First-principles data

r²SCAN run on Al3Y2 (Cmcm), same cell size and shape as Y2Ga3 finished: calculated bandgap energy = 0.00 eV
rVV10 run on NbW3Se7Te (P3m1), -3% uniaxial strain along [1-100] finished: calculated bandgap energy = 0.00 eV
optB88-vdW run on STaTe3Zr (P3m1), (0001) plane strained biaxially by +1.5% finished: calculated bandgap energy = 0.00 eV
DD-r²SCANH run on AgCl6RbSi (P312), under an applied pressure of 4 GPa finished: calculated bandgap energy = 5.85 eV
optB88-vdW run on Au2CuTe4Zr (I-42m) finished: calculated bandgap energy = 0.00 eV
HSE06 run on Rb2CaMgSb2 (P-4m2), +0.5% uniaxial strain along [001] finished: calculated bandgap energy = 1.76 eV
PBEsol run on CGaTi2 MAX phase, uniaxial [0001] strain of -2.4% finished: calculated bandgap energy = 0.00 eV
PBEsol+DMFT run on Au6CuV (P4/mmm) finished: calculated bandgap energy = 0.00 eV